Calculated properties

DFT-LDA run on NiSbAs(010) slab [No. 31], 9.8 Å film finished: work function = 4.62 eV
GGA-PBEsol run on calcium nickel nitride [No. 131], C-on-N substitution (C_N), 1 in 8 finished: substitution energy = 2.12 eV